Calculated properties

Formula & Symmetry & Theory & min. optical phonon freq. at Γ (imag. as negative) [cm-1] \\
\hline
PbHg$_{2}$ZnSe$_{4}$ & Pm & SevenNet-l3i5 (machine-learned potential) & 18.93 \\